Computed values

We ran PBE+U on rhombohedral Cr<sub>2</sub>Sr<sub>3</sub>O<sub>6</sub> [R-3c] and found that its largest spin moment on one atom is 2.910 μB.
We ran DFT-PBE on orthorhombic WVO<sub>5</sub> [Pmn2<sub>1</sub>] and found that its volume is 13.2 Å³ per atom.
When GaAl2N3 [P63mc] is calculated with DFT (LDA), the volume is 10.6 Å³ per atom.
We ran AM05+U on spinel In<sub>2</sub>MnO<sub>4</sub> (-0.75% biaxial strain in the (001) plane) and found that its magnetic moment is 0.00 μB per atom.